[B3LYP-D4/C-PCM] the aqueous cleavage of the Si-Si bond of SiH(SiH3)2-SiH3 (a cluster model of silicon) by acid hydrolysis with H3O⁺, 3 further explicit waters, etchant at 1 mol/L, direct path with no adduct (remark: this method missed its lab check; probably too high, as the hydronium must stay beside the bond): free energy rise between the two structures that determine the ωB97M-V barrier (25 °C) = 203.3 kJ/mol
[B3LYP-D4/C-PCM] aqueous Si–N hydrolysis of the Si(NH2)F2-NH2 cluster model of SiN_x with water as the attacking species, neat H₂O, associative path, 3 added explicit H₂O (remark: this method missed its lab check; ωB97M-V's Si-N barriers are far below those from measured etch rates): free energy rise between the two structures that determine the ωB97M-V barrier (25 °C) = 37.8 kJ/mol
[B3LYP-D4/C-PCM] breaking of the silicon-silicon bond in SiH2F-SiH3 (a molecular model of silicon) by liquid water, neat H₂O, associative path, 3 added explicit H₂O (remark: this method missed its lab check; the vibrations don't confirm a saddle): free energy rise between the two structures that determine the ωB97M-V barrier (25 °C) = 106.2 kJ/mol
[B3LYP-D4/C-PCM] Ge–Si oxidation by HO2⁻(aq) in SiGe modeled as the GeH2(SiH3)-SiH3 cluster, multistep oxidation pathway, [etchant] = 1 M, without additional explicit water (remark: this method missed its lab check; with so few waters the separated reactants lie too high, so the etchant seems too reactive; ωB97M-V's barriers for Ge and SiGe are far above those from measured etch rates): free energy rise between the two structures that determine the ωB97M-V barrier (25 °C) = 21.4 kJ/mol